Simulation summary

InAlP2 in P-4m2 | r2SCAN meta-GGA | electron mass m* in the basal (ab) plane 0.53 mₑ | electron m* (∥ c) 0.32 mₑ
Y2FeGaC in #123 | r2SCAN meta-GGA | ρλ product along the least favorable axis 23.7 ×10⁻¹⁶ Ω m²
BaAu2InGe in #129 | r2SCAN meta-GGA | mean Bader atomic volume of barium 25.9 Å3 | mean Bader atomic volume of gold 26.7 Å3 | mean Bader atomic volume of indium 22.7 Å3 | mean Bader atomic volume of germanium 19.4 Å3
La2FeIr3P4 in #115 | r2SCAN meta-GGA | theoretical band-gap energy (incl. SOC) 0.00 eV
HfCrGe in #139 | r2SCAN meta-GGA | unscreened Drude plasma frequency ħω_p 3.39 eV | lowest principal unscreened plasma frequency 2.56 eV | lowest plasmon excitation energy 18.02 eV | solar absorptance at zero transmittance 47 % | T_vis of a 10 nm film 27 % | width of the hyperbolic region 0.00 eV
PtSeS in R-3m | r2SCAN+rVV10 | compression modulus 44 GPa
C15 NbCo2 in Fd-3m | r2SCAN meta-GGA | nearest-neighbour Co–Co distance 2.40 angstrom | nearest-neighbour Nb–Co distance 2.81 angstrom
Rb2YNpO6 in #225 | r2SCAN shifted to the HSE06 gap | direct absorption onset at α = 10 μm⁻¹ 3.94 eV | direct-transition absorption coefficient α(589 nm) 0.00 per μm | ideal solar cell efficiency η (thickness L = 0.5 μm, direct absorption) 0.7 %